[r2SCAN] copper selenide (Cu3Se2) (No. 113): average selenium spin moment with its induced spin polarisation included = 0.06 μB
[r2SCAN+SOC] lead vanadium bromide (Pb3VBr8) (No. 166): magnetic anisotropy constant K = 0.022 MJ/m³, magnetic anisotropy energy (MAE) = 0.056 meV per magnetic atom
[r2SCAN] copper cadmium neptunium oxide (CuCdNp2O8) (No. 65): n-type DOS effective mass = 3.0 m0, conduction band effective density of states Nc at 300 K = 1.3e+20 per cm³, ΔE to next CB (same spin) = 0.47 eV, hole effective mass = 45 m0, hole DOS mass mdh = 29 m0, valence band effective density of states Nv at 300 K = 4e+21 per cm³
[r2SCAN+rVV10] bismuth magnesium sulfide (Bi2MgS4) (No. 227): electron effective mass m* = 0.37 m0
[r2SCAN+rVV10] CeSbTe (Pnma): shortest Sb–Sb distance = 3.04 Å, Ce–Te nearest-neighbor distance = 3.21 Å
[r2SCAN] GdPdSbO6 (No. 149): atomic volume = 13 A^3/atom
[r2SCAN+rVV10] anhydrous guanine (C5H5N5O): H–N nearest-neighbor distance = 1.02 Å, C–H nearest-neighbor distance = 1.08 Å, C–O nearest-neighbor distance = 1.25 Å, C–N nearest-neighbor distance = 1.33 Å
[r2SCAN] Pt6InSn (P4/mmm): C11 = 303 GPa, C12 = 182 GPa, C13 = 180 GPa, C33 = 303 GPa, C44 = 82.6 GPa, C66 = 83.3 GPa
[r2SCAN] Ag6AtCl5 (No. 12): ⟨q_Bader⟩(Ag) = 0.56 e, ⟨q_Bader⟩(At) = -0.22 e, ⟨q_Bader⟩(Cl) = -0.63 e
[r2SCAN] Y2CoAl3 (R-3m): mean Bader basin volume V_Bader of Y = 16.4 Å^3, mean Bader basin volume V_Bader of Co = 21.2 Å^3, mean Bader basin volume V_Bader of Al = 20.0 Å^3
[r2SCAN] Tb2Cu2In intermetallic (No. 127): C11 = 114 GPa, C12 = 59.8 GPa, C13 = 63.2 GPa, C33 = 103 GPa, C44 = 42.0 GPa, C66 = 33.0 GPa
[r2SCAN] Ba4AuGa intermetallic (No. 15): total spin moment M_spin with spin–orbit coupling (SOC) = 0.23 μB per formula unit
[r2SCAN+rVV10 shifted to the HSE06 gap] Ca3BrCl5 (No. 65): static index of refraction (electronic only) = 1.67, electronic part of the relative permittivity (εel) = 2.79, refractive index at a wavelength of 589 nm = 1.69, Δn(λ → ∞) = 0.031, double refraction for 589 nm light = 0.033, V-number = 45
[HSE06] rubidium thallium gallium bromide (Rb2Tl3GaBr6) (No. 12): calculated band-gap energy = 3.2 eV
[r2SCAN+U] lithium gallium vanadium oxide (LiGa4VO8) (No. 12): magnetic moment = 0.0 Bohr magnetons per atom
[r2SCAN] La3RuAl3Sn2 intermetallic (No. 189), 119Sn Mössbauer spectrum: Sn isomer shift relative to CaSnO3 or SnO2 = 1.93 mm/s, electric quadrupole splitting at the tin nucleus = 1.52 mm/s, principal component of the electric field gradient at the tin site = -18.3 ×10²¹ V/m², tin electric field gradient (EFG) asymmetry parameter = 0.00